First-principles data

α-aluminum(III) oxide, complex of a Ge dopant on an Al site and a Ca dopant on an Al site (Ge<sub>Al</sub>–Ca<sub>Al</sub>), charge +1, spin 1/2, about C1 symmetry, nucleus: Al with 6 O at 1.80 to 2.18 Å, 2.18 Å from the atom with the most spin; HSE06 (remark: the isotropic part lacks core polarization); ²⁷Al principal hyperfine constant A<sub>ii</sub> (smallest in magnitude) -22.3 MHz; principal ²⁷Al hyperfine coupling of second-largest magnitude -23.5 MHz; largest-magnitude principal component of A(²⁷Al) -24.1 MHz
wurtzite AlN (space group P63mc), Ru on Al's site, charge +2, spin 1/2, about Cs symmetry, nucleus: Al with 4 N at 1.86 to 1.96 Å, 3.05 Å from the atom with the most spin, mean of 2 alike; HSE06 (remark: the isotropic part lacks core polarization); ²⁷Al principal hyperfine constant A<sub>ii</sub> (smallest in magnitude) 3.04 MHz; principal ²⁷Al hyperfine coupling of second-largest magnitude 3.32 MHz; largest-magnitude principal component of A(²⁷Al) 6.41 MHz